First-principles data

| formula | symmetry | system | method | remark | result |
|---|---|---|---|---|---|
| Al3NP2 | P-4m2 | tellurium incorporated on the phosphorus sublattice (site 3 of 3), sublattice concentration 1/16 | PBEsol | doubtful | net spin moment of the cell 0.173 μB; largest spin moment on one atom 0.003 μB |
| ordered Ga0.5Al0.5P0.5Sb0.5 | P3m1 | neutral aluminum vacancy (next to 1 P and 3 Sb), supercell size: 48 atoms | HSE06 | doubtful | net spin moment of the cell 0.500 μB; largest spin moment on one atom 0.029 μB |
| ordered AgBr0.75I0.25 | I-42m | neutral bromine vacancy (site 2 of 2), supercell size: 32 atoms | revTPSS | doubtful: the moment doesn't fit the electron count, so bands are partly filled on this k-mesh | net spin moment of the cell 0.782 μB; largest spin moment on one atom 0.051 μB |
| In2GaAl3N6 | Pm | neutral indium vacancy (site 2 of 2), supercell size: 24 atoms | r²SCAN+D4 | - | net spin moment of the cell 3 μB; largest spin moment on one atom 0.651 μB |
| RbLi2F3 | I4/mmm | neutral fluorine vacancy (4-fold site), supercell size: 30 atoms | BLYP | - | net spin moment of the cell 1 μB; largest spin moment on one atom 0.130 μB |
| VIn7Se8 | Cm | far pair | rVV10 | - | net spin moment of the cell 4 μB; largest spin moment on one atom 1.777 μB; interaction energy of the pair (negative for attraction) -0.067 eV |
| HfZr2S4Se2 | P-3m1 | As substituting for Se, 1 in 8 | r²SCAN+D3(BJ) | doubtful: the moment doesn't fit the electron count, so bands are partly filled on this k-mesh | net spin moment of the cell 0.750 μB; largest spin moment on one atom 0.236 μB |
| MgIn2Se4 | I-4 | Hg substituting for In (site 1 of 2), 1 in 10 | MGGAC | - | net spin moment of the cell 0.993 μB; largest spin moment on one atom 0.102 μB |
| NiCr2TiO6 | R3 | neutral oxygen vacancy (site 2 of 2), supercell size: 40 atoms | PBEsol | doubtful: the run may have ended in a false, metastable or unconverged electronic or spin state | net spin moment of the cell 18 μB; largest spin moment on one atom 2.556 μB |
| ZrTeS4 | - | antimony incorporated on the sulfur sublattice (next to 2 Te and 1 Zr) in a sheet, sublattice concentration 1/48 | PBEsol | - | net spin moment of the cell 1 μB; largest spin moment on one atom 0.192 μB |
| SrAg6F8 | R-3 | oxygen incorporated on the fluorine sublattice (7-fold site), sublattice concentration 1/24 | r²SCAN+D3(BJ)-ATM | - | net spin moment of the cell 1 μB; largest spin moment on one atom 0.318 μB |
| BaSr2AlO4F | I4/mcm | indium incorporated on the strontium sublattice, sublattice concentration 1/8 | r²SCAN | - | net spin moment of the cell 1 μB; largest spin moment on one atom 0.222 μB |